1. (1 1 1)-oriented ZnNbTi$_2$ surface (space group Fm$\bar{3}$m, no. 225): r2SCAN+rVV10 work function 3.95 eV
2. Zn$_2$MgS$_3$ (space group Cmc2$_1$, no. 36), temperature: 300: Boltzmann equation in the hybrid HSE06 average lattice thermal conductivity at 300 K from the Boltzmann transport equation (HSE06) 15.47 W m⁻¹ K⁻¹, smallest principal value of the HSE06 BTE lattice thermal conductivity tensor at 300 K 14.43 W m⁻¹ K⁻¹, κ$_L$,max/κ$_L$,min at 300 K (HSE06, BTE) 1.15, mode-averaged relative phonon linewidth ⟨Γ/ω⟩ (HSE06 + BTE, 300 K) 1.28 %, wave-like tunneling fraction of κ$_L$ at 300 K from the Boltzmann transport equation with HSE06 0.93 %
3. pyrochlore La2Hf2O7 (space group Fd-3m): r2SCAN, at 300 K with vibrations r2SCAN volume at 300 K including vibrational effects 14.37 A^3/atom
4. Nb4V2Si5 (space group Ibam): r2SCAN with the coupling to phonons Sommerfeld coefficient γ (r2SCAN, SOC-corrected where applicable) 24.35 mJ/(mol K²)
5. Ca$_2$P$_2$Se$_6$ (space group R$\bar{3}$, no. 148): r2SCAN+rVV10 E$_f$ -1.02 eV/atom
6. (1 0 0)-oriented Sn$_5$Sr$_3$O$_{12}$ surface (space group Ia$\bar{3}$d, no. 230): r²SCAN surface energy per unit area 0.47 J/m^2
7. (2 0 1)-oriented BiNbTi$_2$ surface (space group P4$_2$/mmc, no. 131): r²SCAN work function 3.83 eV
8. (1 0 1)-oriented Ta$_2$Ti$_3$B$_6$ surface (space group Cmmm, no. 65): r²SCAN work function 4.26 eV
9. MgCN$_2$ (magnesium cyanamide) (space group R$\bar{3}$m, no. 166), (01$\bar{1}$2)-oriented surface: r2SCAN+rVV10 ionization energy 5.65 eV
10. huntite-type SmAl₃(BO₃)₄: r²SCAN ε$_∞$ (r2SCAN) 3.11
11. HfMn3 (space group I4mm): r²SCAN maximum atomic magnetic moment μ$_{max}$ 3.73 μ_B, μ_0M_s 0.00 T, magnitude of the spin polarisation of the Fermi-level density of states 0.00 %, energy advantage of parallel spin alignment over the best alternative arrangement -48 meV per magnetic atom
12. CrNaCs$_2$F$_6$ (space group R$\bar{3}$m, no. 166): r2SCAN+U calculated energy band gap 4.11 eV